4H-tin disulfide [P63mc], nitrogen on the sulfur site, site 2b at 1/3 2/3 0.38 / r2SCAN+rVV10 with HSE06 band edges / unpaired electrons (charge +3) 0.00 / unpaired electrons (charge +1) 0.00 / unpaired electrons (charge 0) 1 / unpaired electrons (charge -1) 0.00
Zn2HfO4 [C2/m], (20-1) surface, ending in O over Zn, from the bulk band edges / r2SCAN / ionization potential 7.29 eV